compound & symmetry & system & theory & remark & defect formation enthalpy ΔH$_f$ [eV] \\
\hline
Al3BN4 & Cmc21 & neutral Cu interstitial, 32-atom cell, from the pure elements & PBE & - & 6.26 \\
CuPt & P4/mmm, tetragonal & neutral V$_{\mathrm{Cu}}$ (next to 12 Cu), 24-atom cell, Pt-rich growth conditions & PBE & - & 0.95 \\
Sn$_2$GeSi & P3m1, trigonal & neutral V$_{\mathrm{Ge}}$ (next to 4 Si), vs. pure elements, 32 atoms/cell & PBEsol+D3(BJ) & doubtful: it includes the strain energy of another functional's geometry & 1.63 \\
ScInAl$_2$N$_4$ & R3m, rhombohedral & neutral In$_{\mathrm{Sc}}$, vs. pure elements, 32 atoms/cell & PBEsol & doubtful: it includes the strain energy of another functional's geometry & 4.65 \\